First-principles data

one N2 molecule on free-standing graphene with a divacancy, at the transition state for permeation by r²SCAN+rVV10 (remark: bonds of the sheet break open; the gas bonds to the opening on its way, and may stay there; the molecule splits and forms again on the way; the molecule can also react with the sheet) => widening of the opening (mean in-plane move of the nearest atoms away from the guest) 0.27 Å, largest displacement of an atom of the sheet 0.46 Å, deformation energy of the sheet 1.27 eV, net spin moment 0.00 μB, size of the largest atomic moment that opposes the main one (in its PAW sphere) 0.44 μB, size of the largest atomic moment (in its PAW sphere) 0.45 μB